Simulation summary

- tetragonal (P42/nmc) Hf0.5Zr0.5O2 with S on 6.25% of the anion sites, stress-free, one quasi-random Hf16Zr16O60S4 cell: r²SCAN+rVV10 (remark: the tetragonal cell is distorted, and is tetragonal only on average) mean q_B(Hf) 2.70 e, mean q_B(Zr) 2.65 e, mean q_B(O) -1.35 e, mean q_B(S) -1.14 e
- perovskite phase of RbTaO3, stress-free, space group Amm2, pseudocubic axes a ≤ b ≤ c: PBEsol on r²SCAN+rVV10 geometries (remark: not checked against measurements; one mode may be slightly unstable) mean Rb Born charge Z* parallel to a 1.22 e, average Rb Born charge Z* parallel to b 1.23 e, mean Born effective charge Z*_cc of Rb 1.23 e, mean Ta Born charge Z* parallel to a 8.70 e, average Ta Born charge Z* parallel to b 8.32 e, mean Born effective charge Z*_cc of Ta 8.20 e
- InN in P63mc, hexagonal, tellurium on the nitrogen site at the (10-10) inversion domain boundary (IDB*), q = +1: DFT (r2SCAN) Bader charge of Te at the site nearest the fault plane -0.78 e, nearest-neighbor distance of Te on the site nearest the fault plane 2.659 angstrom, net atomic charge of Te from Bader analysis, far from the fault -0.74 e, nearest-neighbor distance of Te far from the fault 2.679 angstrom
- zincblende GaAs, V_As center, μ_tot(q = +3) = 0 μB, μ_tot(q = +2) = 1 μB: hybrid DFT (HSE06) (remark: one charge is never the lowest (negative U); such energies were too low in their lab check) vertical transition energy for radiative electron capture, initial charge state +3 0.78 eV, vertical optical ionization energy, hole to the valence band, initial charge state +3 0.57 eV